Simulation summary

AlInAsSb (space group R3m, rhombohedral) by optB88-vdW (remark: doubtful) -> density of states within about 0.2 eV of the Fermi level 0.037 states/eV per atom
InN (indium nitride), film, in (110) orientation,, ~8 Å thick, outermost In replaced by Ga by PBE+D3(BJ) -> density of states within about 0.2 eV of the Fermi level 0.287 states/eV per atom
copper tin oxide (CuSnO$_2$) (space group P4mm, tetragonal), two-dimensional crystal, thickness of 3 layers by PBE+U (remark: doubtful) -> density of states within about 0.2 eV of the Fermi level 0.403 states/eV per atom
Sn (tin), film, in (110) orientation,, ~10 Å thick, outermost Sn replaced by Si by DFT (PBE) -> density of states within about 0.2 eV of the Fermi level 0.658 states/eV per atom
L12 trinickel silicide(111) slab, 4.0 Å thick layer by DFT-LDA -> density of states within about 0.2 eV of the Fermi level 1.162 states/eV per atom
ordered Sn$_{1.5}$Ge$_{0.5}$C(11$\bar{2}$0) slab (space group P3m1, trigonal), 5.7 Å thick layer by DFT (PBEsol) -> density of states within about 0.2 eV of the Fermi level 0.338 states/eV per atom
HfTaTe4 (space group P2/m), sheet, 2 layers by PBE+D3(BJ) -> density of states within about 0.2 eV of the Fermi level 0.516 states/eV per atom
intermetallic AuCuSn$_2$ (space group P$\bar{3}$m1, trigonal) by DFT (PBE) -> density of states within about 0.2 eV of the Fermi level 0.321 states/eV per atom, mean Fermi velocity 11.35 10⁵ m/s
PdNi (space group C2/m), (100) surface, 4.3 Å film by DFT (PBE) -> density of states within about 0.2 eV of the Fermi level 1.758 states/eV per atom, spin polarisation near the Fermi level -79.65 %, largest spin moment on one atom 0.962 μB
TiN (titanium nitride), (110) surface plane, 8.9 Å thick layer by DFT (PBE) -> density of states within about 0.2 eV of the Fermi level 0.390 states/eV per atom
AuGaAl (space group R-3m), (11-20) surface, 6.4 Å film by DFT (PBEsol) (remark: doubtful) -> density of states within about 0.2 eV of the Fermi level 0.423 states/eV per atom
zirconium vanadium silicide (ZrVSi$_2$) (space group Pmn2$_1$, orthorhombic) by WC -> density of states within about 0.2 eV of the Fermi level 0.653 states/eV per atom
Au4Ag (space group R-3m), (10-11) surface, 9.9 Å film by DFT (PBEsol) -> density of states within about 0.2 eV of the Fermi level 0.304 states/eV per atom
intermetallic TiW(010) slab (space group Cmmm, orthorhombic), 13.7 Å thick layer by optB88-vdW -> density of states within about 0.2 eV of the Fermi level 1.486 states/eV per atom
iridium nickel silicide (IrNiSi$_2$) (space group Pmc2$_1$, orthorhombic) by r2SCAN meta-GGA -> density of states within about 0.2 eV of the Fermi level 0.306 states/eV per atom
ordered W$_{0.4}$Mo$_{0.6}$(100) slab (space group C2/m, monoclinic), 6.4 Å thick layer by DFT (PBEsol) -> density of states within about 0.2 eV of the Fermi level 1.043 states/eV per atom